compound	symmetry	system	theory	remark	result
quartz (SiO2)	P3_221	Hf–Mg defect pair (Hf(Si)–Mg(Si)), in its lowest form at each charge	HSE06	the pair may not be bound; depends on the cell's size; not checked against measurements	pressure coefficient of the energy separation from the VBM up to the (-1/-2) level 36 meV/GPa; pressure coefficient of E_C − ε(-1/-2) 69 meV/GPa
rhombohedral LaAlO3	R-3c	F on O's site next to a vacancy of La, in its lowest form at each charge	HSE06	rough, as the host's stress is far from linear; not checked against measurements	pressure coefficient of the energy separation from the VBM up to the (0/-1) level -2 meV/GPa; pressure coefficient of E_C − ε(0/-1) -7 meV/GPa